1. CuGaAl (P4/nmm), (100) facet, 22.4 Å thick film: DFT (LDA) WF 4.72 eV
2. Co2AgAl (P-6m2), (11-20) facet, 6.7 Å thick film: hybrid DFT (HSE06) WF 4.20 eV